Computed values

According to DFT-PBEsol, MoSi4C5 (P3m1) (uniaxial strain ε = +1.5% along [0001]) has a strain averaged over the two transverse directions of -0.229 %.
According to DFT (LDA), CaPbPt3O8 (R3m) (uniaxial strain ε = +3% along [11-20]) has a strain averaged over the two transverse directions of -1.213 %.
At the DFT-r2SCAN level, Ti2TaNbRu4 (P4/mmm) (-2% uniaxial strain along [110]) shows a strain averaged over the two transverse directions of 0.679 %.
At the DFT-PBEsol level, Sr2ZrSnO6 (I4/m) (uniaxial strain ε = -1.6% along [001]) shows a strain averaged over the two transverse directions of 0.472 %.
According to DFT-PBEsol, TiWCN (P3m1) (uniaxial strain ε = -2% along [0001]) has a strain averaged over the two transverse directions of 0.275 %.
According to PBE+D3(BJ), SbB7N8 (Cm) (-1.5% uniaxial strain along [010]) (remark: doubtful: the k-mesh, or the interpolation on it, may be too coarse) has a strain averaged over the two transverse directions of 0.030 %.
At the DFT-PBEsol level, InGaO3 (R3c) (+1.6% uniaxial strain along [11-20]) shows a strain averaged over the two transverse directions of -0.517 %.
At the DFT-PBEsol level, hafnium nitride (P6_3/mmc) (uniaxial strain ε = +3.6% along [0001]) shows a strain averaged over the two transverse directions of -0.719 %.
According to DFT-r2SCAN, Al3As2Sb (I-4m2) (uniaxial strain ε = +1.5% along [001]) has a strain averaged over the two transverse directions of -0.469 %.
At the DFT-PBE level, beta-tin nitride (P6_3/m) (uniaxial strain ε = +1.5% along [0001]) shows a strain averaged over the two transverse directions of -0.401 %.
At the DFT-PBEsol level, PbSnSeTe (P4/mmm) (+1% uniaxial strain along [110]) shows a strain averaged over the two transverse directions of -0.044 %.
At the rev-vdW-DF2 level, GeBi4Te7 (P-3m1) (uniaxial strain ε = +1.2% along [11-20]) shows a strain averaged over the two transverse directions of -0.385 %.
According to DFT-PBEsol, GeSiO4 (I-4) (uniaxial strain ε = -1% along [001]) has a strain averaged over the two transverse directions of 0.413 %.
According to DFT-PBEsol, Ce2Ru3Pt3B4 (P6/mmm) (+1.5% uniaxial strain along [0001]) has a strain averaged over the two transverse directions of -0.684 %.
At the PBE+D3(BJ) level, Ga4TeSeS2 (P3m1) (uniaxial strain ε = -1% along [1-100]) shows a strain averaged over the two transverse directions of 0.248 %.
At the DFT-PBE level, HfTi4N5 (R-3m) (uniaxial strain ε = -1.5% along [11-20]) shows a strain averaged over the two transverse directions of 0.366 %.
At the PBE+D3(BJ) level, NbSSe (P-6m2) (uniaxial strain ε = +3% along [0001]) shows a strain averaged over the two transverse directions of -0.140 %.
At the DFT-PBEsol level, In2CrO6 (P-31m) (uniaxial strain ε = +3% along [0001]) shows a strain averaged over the two transverse directions of -0.850 %.
At the DFT-r2SCAN level, Ba2RuNbO6 (P4/mmm) (+2% uniaxial strain along [110]) shows a strain averaged over the two transverse directions of -0.515 %.
According to DFT-r2SCAN, Ca2SrP2O8 (R-3m) (uniaxial strain ε = +3.6% along [0001]) has a strain averaged over the two transverse directions of -0.852 %.
According to DFT-PBEsol, Li2SrTaNbO7 (I4mm) (-2% uniaxial strain along [001]) has a strain averaged over the two transverse directions of 0.293 %.
At the DFT-PBE level, In3GaP4 (R3m) (uniaxial strain ε = -1% along [0001]) shows a strain averaged over the two transverse directions of 0.229 %.
According to PBE+D3(BJ), Zr2SSe2Te (P3m1) (+2% uniaxial strain along [1-100]) has a strain averaged over the two transverse directions of -0.633 %.
At the DFT-PBE level, hollandite KIr4O8 (I4/m) (uniaxial strain ε = +2% along [001]) shows a strain averaged over the two transverse directions of -0.630 %.
According to DFT-PBEsol, scandium oxysulfide (P6_3/mmc) (uniaxial strain ε = +0.5% along [1-100]) has a strain averaged over the two transverse directions of -0.156 %.
At the DFT-PBEsol level, hexagonal-diamond germanium (P6_3/mmc) (uniaxial strain ε = -0.75% along [11-20]) shows a strain averaged over the two transverse directions of 0.136 %.
According to DFT-PBE, Li4Mg2PbSn (R-3m) (uniaxial strain ε = -1.5% along [0001]) has a strain averaged over the two transverse directions of 0.058 %.
According to PBE+D3(BJ), In3GaSe3S (P3m1) (uniaxial strain ε = +1.6% along [11-20]) has a strain averaged over the two transverse directions of -0.428 %.
According to DFT-r2SCAN, scheelite-type silver pertechnetate (uniaxial strain ε = +1% along [001]) has a strain averaged over the two transverse directions of -0.409 %.
At the DFT-PBE level, SnSiGe2 (P-4m2) (uniaxial strain ε = +1.2% along [001]) shows a strain averaged over the two transverse directions of -0.310 %.
According to DFT-PBEsol, InGaN2 (R3m) (uniaxial strain ε = -1% along [0001]) has a strain averaged over the two transverse directions of 0.249 %.
According to DFT-PBE, AlGaZnO4 (R3m) (uniaxial strain ε = +3% along [11-20]) has a strain averaged over the two transverse directions of -1.119 %.